Simulation summary

GGA-PBEsol run on (010)-oriented AlAsGa2Sb2 surface (space group Imm2, No. 44), 8.5 Å film finished: mean nearest-neighbour (NN) spacing = 2.550 Å, vertical distance between the film's topmost and bottommost nuclei = 6.999 Å, minimum atomic pair distance r_min = 2.444 Å
GGA-PBE run on B2 CoFe (space group Pm-3m), (110) surface, 6.0 Å film finished: mean nearest-neighbour (NN) spacing = 2.435 Å, vertical distance between the film's topmost and bottommost nuclei = 4.048 Å, minimum atomic pair distance r_min = 2.400 Å
GGA-PBEsol run on (010)-oriented CSi7 surface (space group Cm, No. 8), 5.4 Å film finished: mean nearest-neighbour (NN) spacing = 2.086 Å, vertical distance between the film's topmost and bottommost nuclei = 4.548 Å, minimum atomic pair distance r_min = 1.782 Å
r²SCAN run on Cd5S4Se (space group Imm2), (100) surface, 6.2 Å film finished: mean nearest-neighbour (NN) spacing = 2.503 Å, vertical distance between the film's topmost and bottommost nuclei = 4.682 Å, minimum atomic pair distance r_min = 2.466 Å
DFT-LDA run on (001)-oriented Ni3Sn4 surface (space group C2/m, No. 12), 9.9 Å film finished: mean nearest-neighbour (NN) spacing = 2.511 Å, vertical distance between the film's topmost and bottommost nuclei = 8.032 Å, minimum atomic pair distance r_min = 2.441 Å
DFT-LDA run on (100)-oriented BLaNNi surface (space group P4/nmm, No. 129), 5.6 Å film finished: mean nearest-neighbour (NN) spacing = 1.813 Å, vertical distance between the film's topmost and bottommost nuclei = 3.590 Å, minimum atomic pair distance r_min = 1.369 Å
GGA-PBEsol run on (010)-oriented SSeZn2 surface (space group Cm, No. 8), 7.8 Å film finished: mean nearest-neighbour (NN) spacing = 2.303 Å, vertical distance between the film's topmost and bottommost nuclei = 6.330 Å, minimum atomic pair distance r_min = 2.251 Å
GGA-PBEsol run on (110)-oriented CsCl-type AlRu surface, 4.2 Å film finished: mean nearest-neighbour (NN) spacing = 2.566 Å, vertical distance between the film's topmost and bottommost nuclei = 2.149 Å, minimum atomic pair distance r_min = 2.566 Å
GGA-PBEsol run on (10-11)-oriented Cu2La surface (space group P6/mmm, No. 191), 10.5 Å film finished: mean nearest-neighbour (NN) spacing = 2.600 Å, vertical distance between the film's topmost and bottommost nuclei = 7.973 Å, minimum atomic pair distance r_min = 2.418 Å
GGA-PBE run on (110)-oriented CoRuSi2 surface (space group P4/mmm, No. 123), 4.1 Å film finished: mean nearest-neighbour (NN) spacing = 2.386 Å, vertical distance between the film's topmost and bottommost nuclei = 2.035 Å, minimum atomic pair distance r_min = 2.350 Å
GGA-PBE run on (110)-oriented N2ScY surface (space group P4/mmm, No. 123), 21.3 Å film finished: mean nearest-neighbour (NN) spacing = 2.300 Å, vertical distance between the film's topmost and bottommost nuclei = 19.04 Å, minimum atomic pair distance r_min = 2.141 Å
PBE+D3(BJ) run on MoS2Se2W (space group Cm, No. 8), isolated sheet, 1 layer finished: mean nearest-neighbour (NN) spacing = 2.444 Å, thickness between the outermost atoms = 3.465 Å, a = 3.222 Å, b = 11.14 Å
GGA-PBEsol run on HfS3SeZr, isolated sheet finished: mean nearest-neighbour (NN) spacing = 2.551 Å, thickness between the outermost atoms = 3.261 Å, a = 7.280 Å, b = 12.60 Å, mean bond length at the Se site for 3-fold coordination = 2.660 Å, mean bond length at the S site for 3-fold coordination = 2.540 Å
DFT-LDA run on (11-20)-oriented MgO2Zn surface (space group R-3m, No. 166), 8.9 Å film finished: mean nearest-neighbour (NN) spacing = 2.018 Å, vertical distance between the film's topmost and bottommost nuclei = 7.349 Å, minimum atomic pair distance r_min = 1.979 Å
GGA-PBEsol run on (001)-oriented CoPt surface (space group C2/m, No. 12), 8.8 Å film finished: mean nearest-neighbour (NN) spacing = 2.530 Å, vertical distance between the film's topmost and bottommost nuclei = 7.354 Å, minimum atomic pair distance r_min = 2.515 Å
GGA-PBEsol run on Co, (0001) surface slab, about 10 Å thick, with Ni for the outermost Co finished: mean nearest-neighbour (NN) spacing = 2.428 Å, thickness between the outermost atoms = 7.930 Å, shortest interatomic distance between a substituted site and the remainder of the film = 2.423 Å
GGA-PBEsol run on (10-10)-oriented ε-NTa surface (space group P-62m, No. 189), 16.5 Å film finished: mean nearest-neighbour (NN) spacing = 2.076 Å, vertical distance between the film's topmost and bottommost nuclei = 14.61 Å, minimum atomic pair distance r_min = 2.037 Å
GGA-PBEsol run on (11-20)-oriented Al3GaN4 surface (space group P3m1, No. 156), 7.8 Å film finished: mean nearest-neighbour (NN) spacing = 1.851 Å, vertical distance between the film's topmost and bottommost nuclei = 6.423 Å, minimum atomic pair distance r_min = 1.786 Å
GGA-PBEsol run on Zr2IrAuSn2 (space group R3m), (11-20) surface, 11.3 Å film finished: mean nearest-neighbour (NN) spacing = 2.684 Å, vertical distance between the film's topmost and bottommost nuclei = 9.530 Å, minimum atomic pair distance r_min = 2.553 Å
r²SCAN run on (11-20)-oriented C2NbTa surface (space group R-3m, No. 166), 7.9 Å film finished: mean nearest-neighbour (NN) spacing = 2.143 Å, vertical distance between the film's topmost and bottommost nuclei = 6.381 Å, minimum atomic pair distance r_min = 2.084 Å
GGA-PBEsol run on (111)-oriented Cu surface, 12.4 Å film finished: mean nearest-neighbour (NN) spacing = 2.512 Å, vertical distance between the film's topmost and bottommost nuclei = 10.25 Å, minimum atomic pair distance r_min = 2.510 Å
GGA-PBE run on (010)-oriented MoTaW surface (space group Fmm2, No. 42), 11.5 Å film finished: mean nearest-neighbour (NN) spacing = 2.732 Å, vertical distance between the film's topmost and bottommost nuclei = 9.257 Å, minimum atomic pair distance r_min = 2.694 Å
GGA-PBEsol run on (100)-oriented CdHgTe3Zn surface (space group Imm2, No. 44), 9.0 Å film finished: mean nearest-neighbour (NN) spacing = 2.691 Å, vertical distance between the film's topmost and bottommost nuclei = 7.355 Å, minimum atomic pair distance r_min = 2.591 Å
GGA-PBE run on CO4Si, (010) surface slab, about 8 Å thick (on the ordered crystal's own axes), with Te for the outermost O finished: mean nearest-neighbour (NN) spacing = 1.490 Å, thickness between the outermost atoms = 9.256 Å, shortest interatomic distance between a substituted site and the remainder of the film = 1.995 Å